Calculated properties

Task: estimate the DFT-LDA result for SrPbTi2O6 (Pmm2) (remark: doubtful).
Answer: mean electron effective mass 0.68 electron masses

Q: What does r2SCAN meta-GGA give for HfSe2 (P21/c) (-2% biaxial strain in the (100) plane)?
A: The energy relative to the unstrained cell is 9.529 meV/atom and the mean in-plane stress, positive in tension is -3.312 GPa.

Task: estimate the DFT (PBE) result for rhombohedral aluminum carbide (+1.6% biaxial strain parallel to (0001)).
Answer: strain normal to the (0001) plane -0.461 %

Q: What does DFT (PBEsol) give for InWO3 (Pm-3m) (started as R3c)?
A: The volume is 12.4 Å³ per atom.